gas-phase reaction Cu(acac)(thf) → Cu(acac) + THF, acac: acetylacetonato, thf: tetrahydrofuran by a collision-limit estimate on r2SCAN-D4//PBE0-D3(BJ) (remark: not checked against measurements) → log10 of an upper bound on the high-pressure rate constant in s⁻¹ at 200 °C 8.0, log10 of an upper bound on the high-pressure rate constant in s⁻¹ at 300 °C 9.7, log10 of an upper bound on the high-pressure rate constant in s⁻¹ at 400 °C 11.0